DFT results

With TM, we obtain for a S dopant on a Se site (next to 3 Pd) in PtPd2Te4Se2 (Cm) (1 in 6) (remark: doubtful: it includes the strain energy of another functional's geometry) a substitutional energy of 0.14 eV.